Computed values

ordered Pt2AgIn0.5Ga0.5 (P4/mmm, tetragonal), 1 + 1 superlattice
functional: r2SCAN meta-GGA
formation energy per atom: -0.36 eV/atom

MnSeS (P3m1, trigonal), 1 + 1 superlattice
functional: RPA@PBEsol
remark: doubtful: it includes the strain energy of another functional's geometry
formation energy per atom: -0.66 eV/atom